{"compound": "the gas-phase reaction Ca(OiPr)2 → Ca(OiPr) + OiPr", "method": "PBE0-D3(BJ)", "remark": "not checked against measurements", "bond dissociation enthalpy (BDE) at 298 K [kJ/mol]": 381.0, "reaction entropy at 298 K and 1 bar [J/(mol K)]": 156}
{"compound": "surface reaction CCN_ads → CN_ads + C_ads on Si-terminated MoSi₂(112) in the tetragonal phase", "method": "optB88-vdW//rev-vdW-DF2", "remark": "the same calculation in rev-vdW-DF2 missed its lab check", "forward barrier Ea,fwd, referenced to the adsorbed reactant [eV]": 1.73}
{"compound": "cleavage of the Si–H bond in the Si(OSiH₃)₃–H cluster model of native silicon oxide by H₂F₃⁻ in aqueous solution", "system": "3 additional explicit H₂O, etchant at 1 mol L⁻¹, associative reaction path", "method": "ωB97M-V/SMD//B3LYP-D4", "remark": "this method missed its lab check", "Gibbs energy change ΔG for forming the prereaction complex from the separated reactants at 25 °C [kJ/mol]": 32.9, "relative Gibbs free energy of TS1 (Si-F bond forming and 2 H transfers, 25 °C, separated reactants set to zero) [kJ/mol]": 57.1, "Gibbs energy change from the separated reactants to the first intermediate (adduct) at 25 °C [kJ/mol]": 37.9, "relative Gibbs energy of TS2 (Si-F formation and H transfer, 25 °C, separated reactants = 0) [kJ/mol]": 75.3, "G(INT2, adduct) − G(separated reactants) at 25 °C [kJ/mol]": 48.6, "Gibbs energy of the third transition state relative to the separated reactants (Si-H breaks and 3 H transfers, 25 °C) [kJ/mol]": 76.6}
{"compound": "β-Ga₂O₃ film (C2/m phase, (010) orientation, free-standing, 10 cation layers)", "system": "2 adsorbed NH₃ per face per 69 Å² surface unit cell, indices based on a 12.2 × 3.0 × 5.8 Å unit cell", "method": "r²SCAN+rVV10", "remark": "not checked against measurements", "specific surface energy (mean of both faces, relative to the crystal and free NH3 at 0 K) [J m⁻²]": 0.88, "energy relative to the bulk β (C2/m) phase and free NH3 at 0 K [meV per cation]": 189.8, "adsorption energy per NH₃ relative to the bare film (negative if favorable) [eV]": -1.945}
{"compound": "freestanding (100)-oriented film of rocksalt GaN (Fm-3m, 6 cation layers thick)", "system": "zero adsorbate coverage", "method": "one-shot HSE06 on r²SCAN+rVV10 orbitals and geometries", "remark": "this method missed its lab check; the k-mesh can miss a band edge", "average bulk-referenced IP of the two surfaces [eV]": 5.35}
{"compound": "hydroxylated α-cristobalite SiO₂(101) with 4.9 single silanols per nm²", "system": "reaction O-Hf(NEt2)3* + O → O-Hf(NEt2)2(NEtCHMe)* + OH (hydrogen abstraction by a radical; following O-H* + Hf(NEt2)4 → O-Hf(NEt2)3* + HNEt2; the grafted Hf is bonded to one O and one OH of the surface), slab model with a 1.63 nm² lateral cell", "method": "rev-vdW-DF2//r²SCAN+rVV10", "remark": "not checked against measurements", "energy change on going from the separated reactants to the separated products [eV]": -0.85}
{"compound": "polar orthorhombic HfO₂ (space group Pca2_1) with 12.5% of the cations replaced by Sc and 12.5% by Nb", "system": "fully relaxed, one Hf₂₄Sc₄Nb₄O₆₄ special quasirandom structure (SQS), single-domain, x_1 along the long axis and x_3 along P, with P referenced to fluorite", "method": "r²SCAN+rVV10", "remark": "not checked against measurements", "elastic tensor component C44 [GPa]": 93, "elastic tensor component C55 [GPa]": 92, "elastic tensor component C66 [GPa]": 134}
{"compound": "Ru self-adatom on hcp Ru(101̄1)", "system": "unreconstructed surface, lowest-energy termination", "method": "PBEsol", "remark": "the same calculation in r2SCAN missed its lab check", "Em∥, migration barrier in the [010] direction [eV]": 1.12, "overall activation energy of [010]-direction diffusion (formation and migration combined) [eV]": 2.05, "migration energy Em for motion across [010] [eV]": 1.12, "diffusion activation energy (formation + migration) across [010] [eV]": 2.05}
{"compound": "Ta(NtBu)(NEt2)3 adsorbed on Ge(100)-(2×1), with one Cl on each dimer atom", "system": "molecular adsorption, coverage 0.39 nm⁻²", "method": "r²SCAN+rVV10", "remark": "the gap nearly closes, so it's sensitive to the cell and method", "net Bader charge of the adsorbate [e]": 0.14, "change in vacuum level on adsorption [eV]": -0.12}
{"compound": "nitrided SiO₂/Si(001)", "system": "Si atom (bonded to 1 O at 1.68 Å and 2 Si at 2.40 Å; 2.5 Å from the defect's centre; 1.3 Å into the Si from the interface) at a regular Si-Si bond with added H (charge -1; 1.2 Å into the Si from the interface) in a stack", "method": "HSE06 ΔSCF", "remark": "atoms' shifts narrowly missed their lab check; one small model of the interface; atoms move off their sites; the frozen core made Si's shifts 12% too large in test molecules", "Si 2p core-level shift relative to the mean binding energy inside defect-free Si [eV]": -0.04}
{"compound": "the gas-phase ion-pair formation e⁻ + H2CS → HCS⁺ + H⁻ + e⁻", "method": "PBE0-D3(BJ)//ωB97X-D3(BJ)", "remark": "not checked against measurements", "minimum energy thermochemically required for the reaction at 0 K [eV]": 11.04}
{"compound": "gas-phase EI fragmentation pathway AsOCl₂ + e⁻ → AsOCl + Cl⁺ + 2e⁻", "method": "B2GP-PLYP-D3(BJ)//ωB97X-D3(BJ)", "remark": "not checked against measurements", "minimum energy thermochemically required for the reaction at 0 K [eV]": 13.92}